DFT results

Si(111) terminated with one F per outermost Si atom, etch step (*Si)3Si• + HCl(g) → (*Si)3SiCl + H(g) (the dangling bond taking Cl from HCl), 1.15 nm^2 surface supercell by transition-state theory on RPBE//r2SCAN+rVV10 (remark: r2SCAN+rVV10 missed its lab check on barriers; semilocal DFT tends to lower or remove radicals' barriers) -> log10 of the pseudo-first-order rate constant in s⁻¹ per free site, from the gas at 1 Torr and 25 °C -10.1, log10 of the pseudo-first-order rate constant in s⁻¹ per free site, from the gas at 1 Torr and 250 °C -4.0, log10 of the pseudo-first-order rate constant in s⁻¹ per free site, from the gas at 1 Torr and 600 °C -0.6